DFT results

With HSE, we obtain for Zr₂TaC₂ [C2/c, no. 15] (remark: without LO-TO splitting) a maximum zone-center phonon frequency (no LO-TO splitting) of 675 cm^-1.